First-principles data

[PBE+D3(BJ)] trigonal Ga₂NP(11-20) (P3m1, no. 156), 7.0-Å-thick slab: ionization potential (IP) = 5.31 eV